Simulation summary

According to HSE06, a lanthanum dopant on a zirconium site in zircon (ZrSiO₄) (charge +1, spin 1, about C1 symmetry, nucleus: La with 8 O at 2.30 to 2.60 Å, part of the defect, 4.86 Å from the atom with the most spin) (remark: the defect's images may have set the spin's place; the isotropic part lacks core polarization) has an eigenvalue of the ¹³⁹La hyperfine interaction tensor with the smallest absolute value of -5.97 MHz, a middle eigenvalue of the ¹³⁹La hyperfine interaction tensor (ordered by absolute value) of 14.2 MHz and a largest-magnitude principal value of the ¹³⁹La hyperfine tensor of -17.6 MHz.
At the HSE06 level, a nitrogen dopant on an oxygen site next to the hydrogen interstitial in hexagonal La₂O₃ [P-3m1, No. 164] (charge -1, spin 1/2, on the O site with 6 La at a mean 2.73 Å, about C3v symmetry, nucleus: La with 7 O at 2.36 to 2.82 Å, 4.23 Å from the atom with the most spin, mean of 3 alike) (remark: hardly checked against measurements for such a metal; this charge is never the stable one; the orbital term is left out, and may be large; the isotropic part lacks core polarization) shows an eigenvalue of the ¹³⁹La hyperfine interaction tensor with the smallest absolute value of -5.43 MHz, a middle eigenvalue of the ¹³⁹La hyperfine interaction tensor (ordered by absolute value) of -11.2 MHz and a largest-magnitude principal value of the ¹³⁹La hyperfine tensor of -12.4 MHz.